Task: estimate the r2SCAN meta-GGA result for CsI₂Tl (space group No. 160).
Answer: lattice constant a 5.130 Å, lattice constant c 26.70 Å, density 4.839 g/cm³, mean distance to the nearest neighbour 3.634 Å and mean distance from Cs to its 6 nearest neighbours 3.850 Å